## V3MoSe8 (Pm), neutral vanadium vacancy defect (Va_V) (site 1 of 3), supercell size: 24 atoms
rVV10 results
electronic density of states near the Fermi level (within about 0.4 eV): 0.582 states/eV per atom
near-EF spin polarization: 2.23 %
net magnetic moment of the simulation cell (spin only): 0.895 μ_B
largest on-site spin moment: 0.429 μ_B

## pyrite-type RuO2, beryllium incorporated on the ruthenium sublattice (Be_Ru), site fraction 1/8
r2SCAN+D3(BJ) results
electronic density of states near the Fermi level (within about 0.4 eV): 0.510 states/eV per atom

## CoRhV6 (Pm-3), neutral rhodium vacancy defect (Va_Rh), supercell size: 32 atoms
DFT-PBEsol results
electronic density of states near the Fermi level (within about 0.4 eV): 1.130 states/eV per atom

## Al4Pd3Ir (R3), neutral aluminum vacancy defect (Vac_Al) (next to 6 Al, 1 Ir and 6 Pd), supercell size: 32 atoms
BEEF-vdW results
electronic density of states near the Fermi level (within about 0.4 eV): 0.398 states/eV per atom

## Ni4MnSi5Ge (Cm)
r2SCAN+rVV10 results
electronic density of states near the Fermi level (within about 0.4 eV): 0.341 states/eV per atom
near-EF spin polarization: -10.40 %
largest on-site spin moment: 4.020 μ_B

## InSc2Se (R-3m), germanium incorporated on the indium sublattice (Ge_In), site fraction 1/7
DFT-PBEsol results
electronic density of states near the Fermi level (within about 0.4 eV): 0.468 states/eV per atom

## Ta2Mo3S5Se5 (P1), Sb substituting for Mo (next to 4 S and 2 Se), 1 in 6
r2SCAN+rVV10 results
electronic density of states near the Fermi level (within about 0.4 eV): 0.354 states/eV per atom

## LaSc3Al8 (P3m1), neutral Sc vacancy (next to 12 Al, 1 La and 3 Sc), 36-atom cell
DFT-r2SCAN results
electronic density of states near the Fermi level (within about 0.4 eV): 0.541 states/eV per atom

## Al2NbTi (I-4m2), gallium incorporated on the aluminum sublattice (Ga_Al) (site 1 of 2), site fraction 1/18
DFT-r2SCAN results
electronic density of states near the Fermi level (within about 0.4 eV): 0.603 states/eV per atom

## Cu2La2O5 (Pbam), cobalt incorporated on the copper sublattice (Co_Cu), site fraction 1/8
r2SCAN+rVV10 results
electronic density of states near the Fermi level (within about 0.4 eV): 0.074 states/eV per atom
near-EF spin polarization: -5.92 %
net magnetic moment of the simulation cell (spin only): 2 μ_B
largest on-site spin moment: 2.263 μ_B

## Ga4PtIr3Sr2 (P-4m2), aluminum incorporated on the gallium sublattice (Al_Ga) (site 1 of 3), site fraction 1/16
DFT-r2SCAN results
electronic density of states near the Fermi level (within about 0.4 eV): 0.354 states/eV per atom

## AgMgBa (I4/mmm), neutral magnesium vacancy defect (Vac_Mg), supercell size: 30 atoms
DFT-PBEsol results
electronic density of states near the Fermi level (within about 0.4 eV): 0.761 states/eV per atom

## Al11Re4 (P-1), neutral interstitial carbon (C_i), supercell size: 30 atoms
DFT-HSE06 results
electronic density of states near the Fermi level (within about 0.4 eV): 0.196 states/eV per atom

## ScRh4 (C2/m), La substituting for Sc, 1 in 6
AM05 results
electronic density of states near the Fermi level (within about 0.4 eV): 1.130 states/eV per atom

## H-phase AlTi2C, manganese incorporated on the aluminum sublattice (Mn_Al), 25% Mn doping
PBEsol+SOC results
electronic density of states near the Fermi level (within about 0.4 eV): 0.518 states/eV per atom
net magnetic moment of the simulation cell (spin only): 2.872 μ_B
largest on-site spin moment: 3.290 μ_B
largest orbital moment magnitude on any atom: 0.006 μ_B

## ReNb2TaS8 (Imm2)
rev-vdW-DF2 results
electronic density of states near the Fermi level (within about 0.4 eV): 0.391 states/eV per atom

## CrTiMn2Te6 (R3), tin incorporated on the manganese sublattice (Sn_Mn) (next to 6 Te and 1 Ti), site fraction 1/8
DFT-HSE06 results
electronic density of states near the Fermi level (within about 0.4 eV): 0.320 states/eV per atom
near-EF spin polarization: 4.63 %
net magnetic moment of the simulation cell (spin only): 6.781 μ_B
largest on-site spin moment: 4.533 μ_B

## Ca2AuCu (P4/mmm), neutral Ca vacancy, 32-atom cell
DFT-r2SCAN results
electronic density of states near the Fermi level (within about 0.4 eV): 0.609 states/eV per atom

## Heusler Fe2MnSi, zinc incorporated on the manganese sublattice (Zn_Mn), 12.5% Zn doping
DFT-PBEsol results
electronic density of states near the Fermi level (within about 0.4 eV): 0.743 states/eV per atom
near-EF spin polarization: 73.92 %
net magnetic moment of the simulation cell (spin only): 19 μ_B
largest on-site spin moment: 2.503 μ_B

## InIrO4 (P2/c), neutral indium vacancy defect (Vac_In), supercell size: 24 atoms
DFT-r2SCAN results
electronic density of states near the Fermi level (within about 0.4 eV): 0.588 states/eV per atom

## Zn2Ag2Ca (I4/mmm), neutral silver vacancy defect (Vac_Ag), supercell size: 25 atoms
DFT-PBEsol results
electronic density of states near the Fermi level (within about 0.4 eV): 0.453 states/eV per atom

## Hf5N2 (P-1)
MS-PBEl results
electronic density of states near the Fermi level (within about 0.4 eV): 0.569 states/eV per atom

## Ag5IrSc6 (C2/m)
optPBE-vdW results
electronic density of states near the Fermi level (within about 0.4 eV): 0.855 states/eV per atom

## Zn2SrBa (R3m), neutral zinc self-interstitial (Zn_i), supercell size: 28 atoms
optPBE-vdW results
electronic density of states near the Fermi level (within about 0.4 eV): 0.975 states/eV per atom

## Mn3Nb2Ta (P4/mmm), neutral manganese vacancy defect (Vac_Mn) (next to 4 Nb and 4 Ta), supercell size: 24 atoms
DFT-HSE06 results
electronic density of states near the Fermi level (within about 0.4 eV): 0.276 states/eV per atom

## VMoS3Se (Pmm2)
mBEEF results
electronic density of states near the Fermi level (within about 0.4 eV): 0.487 states/eV per atom

## AgNiLa2 (P21/m), neutral lanthanum self-interstitial (La_i), supercell size: 32 atoms
r2SCAN+SOC results
electronic density of states near the Fermi level (within about 0.4 eV): 0.837 states/eV per atom

## ZnRh2Ta (I4/mmm)
DFT-HSE06 results
electronic density of states near the Fermi level (within about 0.4 eV): 0.242 states/eV per atom

## ZrHf2ScN4 (P2/m)
HSEsol results
electronic density of states near the Fermi level (within about 0.4 eV): 0.243 states/eV per atom

## NbTa2CN2 (Cm), hafnium incorporated on the tantalum sublattice (Hf_Ta) (site 2 of 4), site fraction 1/12
DFT-HSE06 results
electronic density of states near the Fermi level (within about 0.4 eV): 0.327 states/eV per atom

## Pd2PtRu3Si3 (Pm), lead incorporated on the platinum sublattice (Pb_Pt), site fraction 1/4
DFT-HSE06 results
electronic density of states near the Fermi level (within about 0.4 eV): 0.432 states/eV per atom

## PdLaLi (P-62m)
DFT-PBEsol results
electronic density of states near the Fermi level (within about 0.4 eV): 0.607 states/eV per atom